| Crystal | Space group | Case | Method | Result |
|---|---|---|---|---|
| K2SrSiO4 | I-42m | - | SevenNet-l3i5 (machine-learned potential) | lowest optical phonon at the zone centre (negative if imaginary) 36.89 cm⁻¹ |
| CdMgTe7Zn5 | R3m | - | MACE-MPA-0 (machine-learned potential) | lowest optical phonon at the zone centre (negative if imaginary) 19.49 cm⁻¹ |
| Al5AsSb4 | I-4 | at 1 GPa | PBEsol | lowest optical phonon at the zone centre (negative if imaginary) 77.83 cm⁻¹; mean lattice thermal conductivity at 300 K 27.32 W/(m K); lattice thermal conductivity across the c axis at 300 K 27.66 W/(m K); lattice thermal conductivity along the c axis at 300 K 26.65 W/(m K); mean lattice thermal conductivity at 300 K with a single isotope of each element 27.72 W/(m K) |
| V2CuS4 | Imm2 | at 10 GPa | r²SCAN | lowest optical phonon at the zone centre (negative if imaginary) -53.58 cm⁻¹ |
| fct FePt | - | at 3 GPa | r²SCAN | lowest optical phonon at the zone centre (negative if imaginary) 166.8 cm⁻¹ |
| ordered Mg0.75Cd0.25O | Cmmm | - | AM05 | lowest optical phonon at the zone centre (negative if imaginary) 154.9 cm⁻¹ |
| CaRhGeSi2 | I4mm | - | HSE06 | lowest optical phonon at the zone centre (negative if imaginary) 116.3 cm⁻¹ |
| NiSiTa | F-43m | - | HISS | lowest optical phonon at the zone centre (negative if imaginary) 246.9 cm⁻¹ |
| Al6TaV | P4/mmm | - | PET-MAD-S 1.6 (machine-learned potential) | lowest optical phonon at the zone centre (negative if imaginary) 135.6 cm⁻¹ |
| BaNbO8P2 | C2/m | +1.5% uniaxial strain along [100] | MACE-MPA-0 (machine-learned potential) | lowest optical phonon at the zone centre (negative if imaginary) 11.92 cm⁻¹ |
| Mo5Ta | Cmmm | +2% biaxial strain in the (001) plane, other dimensions held | r²SCAN | lowest optical phonon at the zone centre (negative if imaginary) 149.6 cm⁻¹ |
| L12 CrPt3 | Pm-3m | -1.5% biaxial strain in the (001) plane | r²SCAN | lowest optical phonon at the zone centre (negative if imaginary) 116.4 cm⁻¹ |